Simulation summary

r2SCAN+rVV10 predicts that a single Mo adatom on Au(111) has a shortest adatom–Au bond length at the global-minimum site of 2.72 Å, a z_ad − z_top(clean) at the lowest-energy site of 2.06 Å, a Bader charge in the most favourable adsorption site of 0.69 e, an unsigned Hirshfeld spin moment of the adatom in its ground-state adsorption site of 4.19 Bohr magnetons and a hcp-site energy referenced to the fcc site of 0.035 eV.